First-principles data

[r²SCAN] Co2Pt (#139): total magnetic moment per atom = 1.40 μB/atom
[r²SCAN] ThFeAsN (P4/nmm), interstitial Al: volume occupied by a single inserted Al atom = 0.2 Å3, M_tot(host cell + one Al atom) − M_tot(host cell) = 0.94 Bohr magnetons
[r2SCAN+D4] ordered Ta0.5Nb0.5Te2 (#1): mass density = 8.05 g/cm^3, energy above the lowest-energy combination of other phases = 8 meV/atom, N(EF) = 0.37 per eV per atom
[r2SCAN+rVV10] CuPtSbS2 (#62): bulk modulus K = 97 GPa